Formula  Space group  System  Method  Remark  Result
N4Si3  P63/m, No. 176  brittle cleavage parallel to the (11-20) crystallographic plane, β-Si3N4-type structure  r²SCAN  this method missed its lab check; leaves out plastic flow and lattice trapping  mode I critical stress intensity factor from the Griffith criterion, minimized over crack-front directions 1.23 MPa m^0.5; mode I critical stress intensity factor from the Griffith criterion, maximized over crack-front directions 1.26 MPa m^0.5
Cu  Fm-3m, No. 225  free-standing [100] nanowire (d = 0.92 nm), 21 atoms per repeat  RPBE on rescaled r2SCAN geometries  not checked against measurements  excess energy with respect to bulk at 0 K 0.446 eV per atom; effective surface energy γ_eff at 0 K (excess energy per nominal area) 1.37 J/m2
O2 on N's site in free-standing monolayer h-BN  -  -  r2SCAN+rVV10+SOC  the conduction band edge is a weakly bound state; such values missed their lab check  (+/0) defect level below the bottom of the conduction band 5.46 eV; (0/-) defect level below the bottom of the conduction band 3.38 eV
alpha-quartz O2Si  P3221, No. 154  C-O pair (C_{Si}–O_{i}), charge 0, C1 symmetry, local vibrational mode: the 2nd highest of 5, in a phonon gap  r²SCAN  its lab check passed, but had no case like this  harmonic vibrational frequency shift on substituting ¹³C for the defect's ¹²C -19.0 1/cm
the reaction star-C4* → CCC* + C* on Al-terminated RuAl(100)  -  star-C4: three bare carbon atoms around a fourth  optB88-vdW//rev-vdW-DF2  not checked against measurements  reaction energy at infinite separation of the adsorbed species -1.39 eV
dissociative attachment of a free electron to RuOF3 (gas phase, products RuF3⁻ and O)  -  -  r2SCAN-D4//ωB97X-D3(BJ)  not checked against measurements  thermochemical threshold E_th(0 K) 1.79 eV
Ru(0001), with a quarter layer of O in hcp hollows (2×2)  -  reaction MoO2Cl2 → MoO2Cl* + Cl* (dissociative adsorption), 1.01 nm² cell  RPBE//r2SCAN+rVV10  not checked against measurements  energy of reaction, from isolated reactants to product -0.05 eV; reaction energy for the lowest-energy site found, from separated reactants to product -0.41 eV
Cl⁺ fragment ion production via e⁻ + BClBr → BBr + Cl⁺ + 2e⁻ in the gas phase  -  -  r2SCAN-D4//ωB97X-D3(BJ)  not checked against measurements  thermochemical threshold E_th(0 K) 17.00 eV
the reaction CH2NH* → CH2N* + H* on Ni/Si-terminated NiSi(111)  -  -  harmonic transition-state theory on optB88-vdW//rev-vdW-DF2  the same calculation in rev-vdW-DF2 missed its lab check on barriers  log10(k_f/s⁻¹) at 200 °C -1.1; log10(k_f/s⁻¹) at 300 °C 1.4; log10(k_f/s⁻¹) at 400 °C 3.2; log10 of the reverse reaction rate per site in s⁻¹ at unit coverages and 300 °C -0.6; common logarithm of the reaction probability per molecule striking the surface from the gas at 300 °C 0.0
B1 CTi  -  O_{i} diffusion, path: the lowest for long-range travel  RPBE  not checked against measurements  activation energy for migration 4.22 eV; migration volume ΔV_m = ∂E_m/∂P 2.4 Å3; strain derivative of the migration barrier for biaxial strain in the (001) plane (tensile positive) -54 meV/%; change in migration barrier per unit tensile strain, uniaxial stress along [100] -22 meV/%
beta-Ga2O3  -  Pt dopant on a Ga site (Pt_{Ga}), on the Ga site with 6 O neighbours at a mean 2.00 Å, net spin 1 μB at charge 0 and 0 μB at charge -1  r²SCAN  one charge would lose its carrier to a band; the host also self-traps holes; such energies were too low in their lab check  photon energy of vertical emission on hole capture at charge -1, if radiative 1.90 eV
gas-phase reaction SiCl3OCH(CH3)2 → CH3CHCH2 + SiCl3OH  -  -  PBE0-D3(BJ)  not checked against measurements  enthalpy change for the reaction at 298 K 76.6 kJ mol⁻¹; entropy of reaction at 298 K and 1 bar 184 J/(mol K)
clean TiN (100) facet  -  reaction Ru(dmbd)(CO)3 → Ru(dmbd)(CO)2* + CO* (Ru(dmbd)(CO)3 = tricarbonyl(2,3-dimethylbutadiene)ruthenium), 1.16 nm² cell  rev-vdW-DF2//r2SCAN+rVV10  r2SCAN+rVV10 missed its lab check on barriers  E_a from the adsorbed state 0.70 eV; TS energy relative to separated reactants -0.56 eV
a-InGaZnO (In:Ga:Zn = 5:1:3)  -  O atom (bonded to 2 In, 1 Ga and 1 Zn; 3.77 Å from the defect) at an O vacancy (charge +2; the missing O was bonded to 3 In and 1 Zn; nearest metals In at 2.3 Å, In at 2.7 Å, Zn at 2.7 Å, In at 2.8 Å and In at 3.4 Å)  r²SCAN  not checked against measurements; a learned potential made the glass; includes a lasting rearrangement of the glass; without the cell's charged background, about 0.2 eV higher per unit of positive charge; with the core hole its sign may differ  O 1s BE shift (initial state only) vs. mean O BE of the defect-free film 0.09 eV; initial-state O 1s core-level binding energy shift relative to the same atom in the defect-free structure -0.31 eV
ferroelectric Pca2_1 Hf0.5Zr0.5O2(001) film sandwiched between Ti-terminated TiN(111) electrodes under short-circuit conditions  -  8 cation planes thick, ordered alloy, rock-salt TiN strained to fit the film, abrupt single-domain model, polarization counted from cubic fluorite, polarized from bottom to top, with one O vacancy between cation planes 7 and 8 from the bottom, on a site that is fourfold in the bulk, one per 79 Å², neutral cell, planes counted from the interface that the polarization points away from  r2SCAN+rVV10  not checked against measurements; the film became distorted at an interface  layer-projected DOS at the Fermi energy, cation layer 1 0.23 per eV per cation; layer-projected DOS at the Fermi energy, cation layer 2 0.013 per eV per cation; layer-projected DOS at the Fermi energy, cation layer 3 0.0018 per eV per cation; layer-projected DOS at the Fermi energy, cation layer 4 0.00040 per eV per cation; layer-projected DOS at the Fermi energy, cation layer 5 0.0018 per eV per cation; layer-projected DOS at the Fermi energy, cation layer 6 0.025 per eV per cation
Mo  Im-3m, No. 229  free-standing [111] nanowire (d = 1.64 nm), 37 atoms per repeat, 300 K, current along the wire  PBEsol on rescaled r2SCAN geometries  not checked against measurements; the k-mesh may miscount a channel  ballistic conductance G_b 36.8 G₀; Sharvin conductance per unit area 1.36 ×10¹⁵ S/m²; ballistic conductance per unit area relative to bulk 1.06; electrical conductivity normalized to the bulk value for the same constant relaxation time 0.739